Simulation summary

* C_O + H near the interface of amorphous Al₂O₃ on amorphous InGa₃Zn₂O₈, 1.0 Å into the a-InGa₃Zn₂O₈ from interface 1: r²SCAN (remark: one site in one model; includes a wider rearrangement of the stack; an unsure charge correction; the passivant doesn't stay bonded at the defect; its depth differs with its charge; not checked against measurements) energy required to remove the H atom to a free neutral atom at fixed defect charge +6 1.11 eV, E_bind of H (isolated-atom reference, positive = stable against loss of the atom), EF at the amorphous InGa₃Zn₂O₈ VBM 4.74 eV, binding energy Eb referenced to an isolated H atom, positive for a bound state, for the Fermi level at the middle of the amorphous InGa₃Zn₂O₈ band gap 3.89 eV, binding energy with respect to atomic H (positive = exothermic binding) at EF = EC of amorphous InGa₃Zn₂O₈ 3.03 eV